| Formula | Symmetry | System | Method | Remark | Result |
|---|---|---|---|---|---|
| interstitial O near the interface of amorphous HfO2 on amorphous InGa3Zn2O8 | - | 3.4 Å into the amorphous HfO2 from interface 2, bonded to 2 Hf + 1 O at charge +2, bonded to 3 Hf at charge -2 | DFT (r2SCAN) | one site in one model; the glass itself may hold the carrier; includes a wider rearrangement of the stack; the defect moves or rebonds away from this site; not converged with the cell's size; its depth differs with its charge; the same calculation in HSE06 missed its lab check | (+1/-2) charge transition level above the a-InGa₃Zn₂O₈ VBM 0.52 eV |
| amorphous ternary oxide containing gallium and zinc in a mole ratio of 5 to 1 | - | H atom (of a hydroxyl; nearest O at 0.991 and 1.83 Å; its O has Ga at 1.89 Å (which has 4 O), Ga at 1.90 Å (4 O)) at interstitial H (charge +1; as a hydroxyl; nearest metals Ga at 2.4 Å, Ga at 2.5 Å, Ga at 2.7 Å, Ga at 3.1 Å and Ga at 3.4 Å) | LAK on r²SCAN geometries | such values missed their lab check, which had only other elements; a learned potential made the glass; includes a lasting rearrangement of the glass | ²H C_Q 0.219 MHz; EFG asymmetry parameter η 0.08 |
| Si(100)-2×1 surface with one OH and one H per dimer and all OH groups aligned on one side of the row | - | reaction O-H* + O-Ti(NMe2)3* → (O)2Ti(NMe2)2* + HNMe2 (later ligand exchange; following O-H* + Ti(NMe2)4 → O-Ti(NMe2)3* + HNMe2; the grafted Ti is bonded to one O of the surface), 1.18 nm² supercell | r²SCAN+rVV10 | the saddle covers only part of the step | outward dipole change Δμ per cell (TS − initial surface) 0.47 e Å; Hirshfeld charge on the reacting O atom in the transition state -0.41 e; Hirshfeld charge on the reacting H atom in the transition state 0.07 e; Hirshfeld charge on the reacting Ti atom in the transition state 0.89 e; Hirshfeld charge on the reacting N atom in the transition state -0.16 e |
| the gas-phase protolysis Ru(CH3)Cp(CO)2 + HBr → RuCpBr(CO)2 + CH4 | - | - | PW6B95-D3(BJ)//ωB97X-D3(BJ) | the same calculation in ωB97M-V missed its lab check on activation energies | relative enthalpy ΔH of the singlet TS in step 1 of 2 at 298 K (separated reactants as zero) 68.3 kJ mol⁻¹ |
| C54 TiSi₂(001)/bilayer-graphene coincidence interface with Co at a substitutional Si site | - | substituting for Si 3.8 Å from the interface plane, one solute atom per 0.59 nm², matched at 1:4 surface cells, rotated by 0.1°, graphene strained by -2.8% and -3.4%, with a the shortest axis and c the longest | r²SCAN+rVV10 | not checked against measurements; an idealized interface, with no sites tried inside the graphene | E_seg vs. substitutional solute in bulk TiSi₂ (E_seg < 0: segregation favored) -0.90 eV |
| calcium fluoride CaF₂ | Fm3̄m | fluorine self-interstitial adjacent to the fluorine self-interstitial, lowest-energy structure taken separately for each charge | DFT (r2SCAN) | the supercell may bias an open shell's anisotropy; not checked against measurements | minimum principal component of the elastic dipole tensor for q = 0 (positive = expansive) 5.8 eV; second-largest principal component of the elastic dipole tensor for charge state 0 (positive if the defect expands the lattice) 8.2 eV; P1 in the 0 charge state (elastic dipole principal values ordered P1 ≥ P2 ≥ P3, positive for dilatation of the crystal) 10.9 eV |
| m-ZrO₂ | - | hafnium-on-zirconium substitution adjacent to an yttrium-on-zirconium substitution, q = -1 | DFT (r2SCAN) | such values missed their lab check, which had only other elements | initial-state Zr 3d core-level binding energy shift relative to the pristine crystal for an atom 3.1 Å from the defect center -0.28 eV; initial-state Zr 3d core-level binding energy shift relative to the pristine crystal for an atom 4.3 Å from the defect center -0.25 eV |
| amorphous HfO2 with 6.7 OH per nm² | - | C atom (bonded to 2 H and O, and to O of the surface) of intact adsorbed HCHO, coverage 0.84 per nm² | PBEsol ΔSCF on r²SCAN+rVV10 geometries | not checked against measurements; one small patch, and a learned potential made the glass; at best metastable, as a reacted form is lower; a bond of the surface opens | C 1s XPS chemical shift vs. the C atom bonded to 2 H and O in the free HCHO molecule -1.63 eV |